Simulation summary

PBEsol with the coupling to phonons, with spin-orbit coupling run on Hf4TaMo7 (R-3m) finished: Sommerfeld coefficient γ, with spin-orbit coupling = 18.18 mJ/(mol K²)